formula; method; shortest distance across [Å]; interface dipole [eV]
hexagonal ZnO(10-10) covered by β-Ta2N(10-10); r2SCAN+rVV10; 1.98; 0.0301